Ge at the Σ11 (113)[11̄0] symmetric tilt grain boundary of fcc Ir, most stable site, one solute atom per 0.86 nm² by r²SCAN → nearest Ir neighbour distance from the Ge solute 2.49 Å, Q_Bader(Ge solute) 0.71 e, Ge solute Voronoi volume 14.6 Å^3